Simulation summary

| Crystal | Case | Method | Remark | ¹⁷O quadrupolar coupling constant C_Q [MHz] | Electric field gradient asymmetry parameter |
|---|---|---|---|---|---|
| low-density non-crystalline InGaZnO₄ (mass density 5.53 g/cm³) | O atom (bonded to 1 In and 2 Ga; 3.00 Å from the defect) at interstitial H (charge -1; as H on metal; nearest metals Zn at 1.6 Å, Zn at 1.7 Å, Zn at 2.9 Å, Zn at 3.1 Å and In at 3.3 Å) | r2SCAN | such values missed their lab check; a learned potential made the glass; usually not the lowest form at this charge | 6.13 | 0.32 |